compound  system  functional  remark  result
C at an interstitial site near the interface between (001)-oriented silicon and its SiO2 overlayer in model 2  1.3 Å into the Si from interface 1, bonded to 3 Si at charge +1, bonded to 3 Si at charge -2  DFT-r2SCAN  one site in one model; one charge is only metastable; the same calculation in HSE06 missed its lab check  transition level above valence band of Si (0/-1) 1.06 eV
a Si vacancy near the interface of HfO2/SiO2 on Si(001)  3.0 Å into the Si from interface 1, the upper (001) face of Si against SiO2  HISS  one site in one model; one charge is only metastable; a nearby site is lower; a lower state of another sort isn't counted; the same calculation in HSE06 missed its lab check  transition level above valence band of Si (-1/-2) 1.42 eV
V_O–H complex near the Si(001)/HfO2 interface  6.5 Å into the amorphous HfO2 from interface 1, the upper (001) face of Si against HfO2  TASK  one site in one model; one charge is only metastable; the passivant doesn't stay bonded at the defect; an unsure charge correction; its depth differs with its charge; the same calculation in HSE06 missed its lab check  transition level above valence band of Si (+3/+1) -0.35 eV